{"compound": "PbAs2S4", "space_group": "#62", "system": "+1.5% biaxial strain in the (010) plane", "method": "PBE", "calculated minimum direct band gap [eV]": 0.980}